Simulation summary

the (41-53) twin interface in hcp Ru was studied in DFT-r2SCAN, where its smallest distance between two Ru atoms equals 2.26 Å.